DFT results

Crystal; Symmetry; System; Functional; Remark; Result
Cu₉NiPt₂ (0001); P-3m1, trigonal; 12.5-Å-thick slab; HSE06; -; computed band gap 0.00 eV
ThPt4Ge12; Im-3; neutral Th interstitial, 34-atom cell, from the pure elements; PET-OMat-S (machine-learned potential); -; formation energy E_f -0.18 eV
NiPt₃Fe₄; C2/m, monoclinic; Co dopant on a Pt site (next to 8 Fe, 2 Ni and 2 Pt), with 16.7% cobalt; PBEsol; -; "a-axis length 8.186 Å; b-axis lattice constant 3.700 Å; c 7.382 Å; average distance from the dopant site to its 12 nearest neighbors 2.561 Å; relative change in mean atomic volume -2.481 %"
ordered Cd₀.₅Hg₀.₅S; -; (100)-cut slab, t_film ≈ 10 Å, surface ∥ parent {110}_cubic, outermost S → Te; r²SCAN; -; E_vac − E_CBM 4.19 eV
HfTeSe4; C2/m; sheet, 3 layers; TASK; -; E_vac − E_CBM 4.25 eV
Al₃Ni₂; I4/mmm, tetragonal; -; r²SCAN; -; volume per atom 12.5 Å3/atom
PtRuBaO₆ (11-20); P312, trigonal; 5.3-Å-thick slab; HSE06; -; computed band gap 1.91 eV
Ni3Bi2Te2; C2/m; (001) surface, 11.5 Å film; PBEsol+DMFT; -; "maximum dynamically screened moment of a d shell in the paramagnetic state 0.081 μB; largest instantaneous d-shell moment m_inst 0.983 μB; ratio of the quasiparticle effective mass to the band mass 1.234"
CsGeO₆I; P312, trigonal; -; r²SCAN+D3(BJ)-ATM; -; "computed widest band gap in the vicinity of the Fermi level 3.465 eV; computed electronic gap between occupied and empty levels 3.465 eV"
Al₂Cu₄TiSc (110); I4₁/amd, tetragonal; 6.4-Å-thick slab; PBEsol+DMFT; -; "maximum dynamically screened moment of a d shell in the paramagnetic state 0.372 μB; largest instantaneous d-shell moment m_inst 1.721 μB; ratio of the quasiparticle effective mass to the band mass 1.149"
CsCl-type CoSc; -; Hf dopant on a Sc site, 1/16 substitution; r²SCAN; doubtful: the moment doesn't fit the electron count, so bands are partly filled on this k-mesh; "net spin magnetic moment per cell 4.112 μB; largest atomic spin magnetic moment 1.028 μB"
YbPdIr; Imma; -; SevenNet-l3i5 (machine-learned potential); -; formation energy from the elements -0.61 eV/atom
MnNbLaGe₂ (100); I-4m2, tetragonal; 4.0-Å-thick slab; BEEF-vdW; -; "D(E) averaged from about 0.2 eV below to about 0.2 eV above EF 0.765 states/eV per atom; spin polarization near the Fermi level -7.88 %; largest atomic spin magnetic moment 2.423 μB"
LiAlTe2; I-42d; Co substituting for Al, 1 in 10; PBEsol; -; energy of substitution 2.60 eV
Mg2CoSn; P63/mmc; Sb substituting for Sn, 1 in 8; r²SCAN; -; "a-axis length 4.390 Å; c 8.643 Å; average distance from the dopant site to its 3 nearest neighbors 2.500 Å; relative change in mean atomic volume -0.163 %"
YH2Cl; P6/mmm; -; SCAN; doubtful: it includes the strain energy of another functional's geometry; formation energy from the elements -1.29 eV/atom